First-principles data

B2 KH | DFT-LDA (remark: without LO-TO splitting) | highest phonon wavenumber at q = 0 (without LO–TO splitting) 487 1/cm
monoclinic La2MgSiO6 in C2/m | MACE-MPA-0 (machine-learned potential) (remark: without LO-TO splitting) | highest phonon wavenumber at q = 0 (without LO–TO splitting) 705 1/cm
orthorhombic Zn2Cd2S3Se in Pmm2 | PET-MAD-S 1.6 (machine-learned potential) (remark: without LO-TO splitting) | highest phonon wavenumber at q = 0 (without LO–TO splitting) 310 1/cm
InAl4N2As3 in I-4m2, on the lattice of GaAl4N2As3 | r²SCAN (remark: without LO-TO splitting) | highest phonon wavenumber at q = 0 (without LO–TO splitting) 571 1/cm
CuAgGa2Br8 in C2, at 6 GPa | GGA-PBEsol (remark: without LO-TO splitting) | highest phonon wavenumber at q = 0 (without LO–TO splitting) 288 1/cm
tetragonal Al3Rh2Mn in P4/mmm, +3% biaxial strain in the (110) plane | HSE (remark: doubtful: the cells may be in different spin or electronic states, so their differences needn't come from the stated change; without LO-TO splitting) | highest phonon wavenumber at q = 0 (without LO–TO splitting) 381 1/cm
orthorhombic AlMg2Hg3Y3La3 in Imm2 | r²SCAN (remark: without LO-TO splitting) | highest phonon wavenumber at q = 0 (without LO–TO splitting) 228 1/cm
tetragonal Cd2GeS4 in I-4, on the lattice of Cd2GeSe4 | HSE (remark: without LO-TO splitting) | highest phonon wavenumber at q = 0 (without LO–TO splitting) 360 1/cm
monoclinic GaIn2Au3O6 in C2/m | SevenNet-l3i5 (machine-learned potential) (remark: without LO-TO splitting) | highest phonon wavenumber at q = 0 (without LO–TO splitting) 596 1/cm
stannite HgCu2SiTe4 in I-42m, -0.8% uniaxial strain along [100] | PET-OMat-S (machine-learned potential) (remark: without LO-TO splitting) | highest phonon wavenumber at q = 0 (without LO–TO splitting) 335 1/cm
hexagonal ZrTaN2 in P-62m | GGA-PBEsol (remark: without LO-TO splitting) | highest phonon wavenumber at q = 0 (without LO–TO splitting) 617 1/cm
ScInN2 in Pmmn | r²SCAN (remark: without LO-TO splitting) | highest phonon wavenumber at q = 0 (without LO–TO splitting) 583 1/cm
Cu3Au-type Ir3Nb, +1% uniaxial strain along [111] | GGA-PBEsol (remark: without LO-TO splitting) | highest phonon wavenumber at q = 0 (without LO–TO splitting) 175 1/cm
trigonal SnIn2Pt2 in P-3m1 | PET-MAD-S 1.6 (machine-learned potential) (remark: without LO-TO splitting) | highest phonon wavenumber at q = 0 (without LO–TO splitting) 153 1/cm
cubic NbAu3Te4 in P-43m | r²SCAN (remark: without LO-TO splitting) | highest phonon wavenumber at q = 0 (without LO–TO splitting) 226 1/cm
hexagonal Mg2Ti in P6/mmm | MACE-MPA-0 (machine-learned potential) (remark: without LO-TO splitting) | highest phonon wavenumber at q = 0 (without LO–TO splitting) 275 1/cm
rhombohedral Zn3Mg2S4Te in R3m, +0.75% biaxial strain in the (0001) plane | r²SCAN (remark: without LO-TO splitting) | highest phonon wavenumber at q = 0 (without LO–TO splitting) 398 1/cm
tetragonal Bi2MgSrK2 in P-4m2 | GGA-PBEsol (remark: without LO-TO splitting) | highest phonon wavenumber at q = 0 (without LO–TO splitting) 180 1/cm
cubic In2MgSr in Fm-3m | GGA-PBEsol (remark: without LO-TO splitting) | highest phonon wavenumber at q = 0 (without LO–TO splitting) 151 1/cm
orthorhombic Pd5Mg in Cmmm, at 1.5 GPa | HSE (remark: without LO-TO splitting) | highest phonon wavenumber at q = 0 (without LO–TO splitting) 258 1/cm
monoclinic AuAgBa2O4 in C2/m | SevenNet-l3i5 (machine-learned potential) (remark: without LO-TO splitting) | highest phonon wavenumber at q = 0 (without LO–TO splitting) 555 1/cm
tetragonal AlZnPdRh in P4mm, +3% uniaxial strain along [110] | r²SCAN (remark: without LO-TO splitting) | highest phonon wavenumber at q = 0 (without LO–TO splitting) 326 1/cm
Sc2O2Se in P-3m1, -3% uniaxial strain along [0001] | r²SCAN (remark: without LO-TO splitting) | highest phonon wavenumber at q = 0 (without LO–TO splitting) 525 1/cm
monoclinic ordered MoSi0.5Ge0.5 in P2/m | HSE (remark: without LO-TO splitting) | highest phonon wavenumber at q = 0 (without LO–TO splitting) 388 1/cm